Calculated properties

At the LAK with a full core hole on r²SCAN geometries level, an O atom (neighbours Zn at 1.96 Å (which has 5 O), Zn at 1.97 Å (4 O), In at 2.13 Å (6 O), In at 2.25 Å (6 O)) in amorphous In-Zn oxide (In:Zn = 1:2) (defect-free, quenched sample 5, 1 eV broadening, energy scale calibrated to ZnO's measured peak) (remark: such values missed their lab check; a learned potential made the glass) shows an onset of the O K-edge absorption (where the cross-section reaches 0.25 Mb) of 531.79 eV, a centroid of the O K-edge absorption (over 528 to 548 eV) of 538.62 eV, a peak energy of the O K-edge absorption (1st of 3 peaks) of 534.2 eV, a peak energy of the O K-edge absorption (2nd of 3 peaks) of 536.4 eV and a peak energy of the O K-edge absorption (3rd of 3 peaks) of 541.9 eV.
According to LAK with a full core hole on r²SCAN geometries, an O atom (neighbours Ga at 1.98 Å (which has 5 O), Ga at 1.99 Å (5 O), In at 2.08 Å (4 O)) in non-crystalline In-Ga oxide of metal composition In:Ga = 1:5 (defect-free, quenched sample 7, 1 eV broadening, energy scale calibrated to ZnO's measured peak) (remark: such values missed their lab check; a learned potential made the glass) has an onset of the O K-edge absorption (where the cross-section reaches 0.25 Mb) of 530.79 eV, a centroid of the O K-edge absorption (over 528 to 548 eV) of 538.71 eV, a peak energy of the O K-edge absorption (1st of 4 peaks) of 531.0 eV, a peak energy of the O K-edge absorption (2nd of 4 peaks) of 534.4 eV, a peak energy of the O K-edge absorption (3rd of 4 peaks) of 538.3 eV and a peak energy of the O K-edge absorption (4th of 4 peaks) of 540.8 eV.
According to LAK with a full core hole on r²SCAN geometries, an O atom (neighbours In at 2.05 Å (which has 4 O), In at 2.11 Å (6 O), In at 2.28 Å (6 O)) in amorphous mixed oxide of indium, gallium and zinc in the atomic proportions 3:2:1 (defect-free, quenched sample 5, 1 eV broadening, energy scale calibrated to ZnO's measured peak) (remark: such values missed their lab check; a learned potential made the glass) has an onset of the O K-edge absorption (where the cross-section reaches 0.25 Mb) of 531.07 eV, a centroid of the O K-edge absorption (over 528 to 548 eV) of 537.87 eV, a peak energy of the O K-edge absorption (1st of 3 peaks) of 532.7 eV, a peak energy of the O K-edge absorption (2nd of 3 peaks) of 536.7 eV and a peak energy of the O K-edge absorption (3rd of 3 peaks) of 538.4 eV.
At the r²SCAN with a full core hole level, an O atom (of a hydroxyl; neighbours Zn at 2.03 Å (which has 5 O), In at 2.27 Å (6 O), In at 2.36 Å (5 O); H at 0.984 Å; 0.98 Å from the defect) at interstitial H (charge +1; as a hydroxyl; nearest metals Zn at 2.5 Å, Zn at 2.6 Å, Zn at 2.6 Å, In at 2.6 Å and In at 2.8 Å) in non-crystalline In-Zn oxide of metal composition In:Zn = 1:1 (1 eV broadening, energy scale calibrated to ZnO's measured peak) (remark: such values missed their lab check; a learned potential made the glass) shows an onset of the O K-edge absorption (where the cross-section reaches 0.25 Mb) of 533.19 eV, a centroid of the O K-edge absorption (over 528 to 548 eV) of 539.42 eV, a peak energy of the O K-edge absorption (1st of 3 peaks) of 534.9 eV, a peak energy of the O K-edge absorption (2nd of 3 peaks) of 536.6 eV and a peak energy of the O K-edge absorption (3rd of 3 peaks) of 539.9 eV.
At the LAK with a full core hole on r²SCAN geometries level, an O atom (of a hydroxyl; neighbours Ga at 1.87 Å (which has 4 O), Ga at 1.91 Å (4 O); H at 1.009 Å; 1.01 Å from the defect) at interstitial H (charge +1; as a hydroxyl; nearest metals Ga at 2.4 Å, Ga at 2.5 Å, Ga at 2.5 Å, Zn at 3.0 Å and Ga at 3.1 Å) in non-crystalline Ga-Zn oxide of metal composition Ga:Zn = 5:1 (1 eV broadening, energy scale calibrated to ZnO's measured peak) (remark: such values missed their lab check; a learned potential made the glass) shows an onset of the O K-edge absorption (where the cross-section reaches 0.25 Mb) of 534.56 eV, a centroid of the O K-edge absorption (over 528 to 548 eV) of 539.72 eV and a peak energy of the O K-edge absorption (the only peak) of 540.2 eV.
At the r²SCAN with half a core hole level, an O atom (neighbours Ga at 1.86 Å (which has 5 O), In at 2.10 Å (5 O), In at 2.10 Å (5 O); 2.57 Å from the defect) at an O vacancy (charge 0; the missing O was bonded to 3 In and 1 Zn; nearest metals In at 1.4 Å, In at 2.0 Å, In at 2.7 Å, Zn at 2.7 Å and Ga at 3.1 Å) in a-InGaZnO₄ obtained at a quenching rate of 3 K ps⁻¹ (1 eV broadening, energy scale calibrated to ZnO's measured peak) (remark: such values missed their lab check; a learned potential made the glass; it may ionize in a larger cell) shows an onset of the O K-edge absorption (where the cross-section reaches 0.25 Mb) of 531.19 eV, a centroid of the O K-edge absorption (over 528 to 548 eV) of 538.69 eV, a peak energy of the O K-edge absorption (1st of 4 peaks) of 532.6 eV, a peak energy of the O K-edge absorption (2nd of 4 peaks) of 536.9 eV, a peak energy of the O K-edge absorption (3rd of 4 peaks) of 539.3 eV and a peak energy of the O K-edge absorption (4th of 4 peaks) of 546.0 eV.
According to LAK with a full core hole on r²SCAN geometries, an O atom (neighbours Zn at 1.93 Å (which has 4 O), Zn at 2.04 Å (4 O), Zn at 2.07 Å (4 O), In at 2.18 Å (5 O)) in non-crystalline In-Zn oxide of metal composition In:Zn = 1:5 (defect-free, quenched sample 3, 1 eV broadening, energy scale calibrated to ZnO's measured peak) (remark: such values missed their lab check; a learned potential made the glass) has an onset of the O K-edge absorption (where the cross-section reaches 0.25 Mb) of 531.30 eV, a centroid of the O K-edge absorption (over 528 to 548 eV) of 538.58 eV, a peak energy of the O K-edge absorption (1st of 5 peaks) of 532.7 eV, a peak energy of the O K-edge absorption (2nd of 5 peaks) of 537.4 eV, a peak energy of the O K-edge absorption (3rd of 5 peaks) of 541.1 eV and a peak energy of the O K-edge absorption (4th of 5 peaks) of 543.2 eV.
At the LAK with a full core hole on r²SCAN geometries level, an O atom (of a hydroxyl; neighbours Ga at 1.97 Å (which has 4 O), Ga at 1.97 Å (5 O); H at 0.983 Å; 0.98 Å from the defect) at interstitial H (charge +1; as a hydroxyl; nearest metals Ga at 2.4 Å, Ga at 2.4 Å, Ga at 2.7 Å, In at 3.1 Å and Ga at 3.1 Å) in amorphous mixed oxide of indium, gallium and zinc in the atomic proportions 1:4:1 (1 eV broadening, energy scale calibrated to ZnO's measured peak) (remark: such values missed their lab check; a learned potential made the glass) shows an onset of the O K-edge absorption (where the cross-section reaches 0.25 Mb) of 534.05 eV, a centroid of the O K-edge absorption (over 528 to 548 eV) of 539.61 eV, a peak energy of the O K-edge absorption (1st of 2 peaks) of 538.4 eV and a peak energy of the O K-edge absorption (2nd of 2 peaks) of 546.9 eV.